{"compound": "V3Sc2O8", "space_group": "P-1", "method": "HSE06 hybrid DFT", "magnitude of the largest V magnetic moment within atomic spheres [μ_B]": 1.50}
{"compound": "VInI2F", "space_group": "P4/mmm", "method": "HSE06 hybrid DFT", "magnitude of the largest V magnetic moment within atomic spheres [μ_B]": 2.20}
{"compound": "Cs2RbMn3Cl9", "space_group": "R-3m", "method": "HSE06 hybrid DFT", "magnitude of the largest Mn magnetic moment within atomic spheres [μ_B]": 4.48}
{"compound": "alpha-MnMoO4-type CrVO4", "space_group": "C2/m", "experiment": "CrVO4 (Cmcm): ordered moment = 2.1 μB (for Cr, 4.2 K)", "method": "HSE06 hybrid DFT", "magnitude of the largest Cr magnetic moment within atomic spheres [μ_B]": 2.37}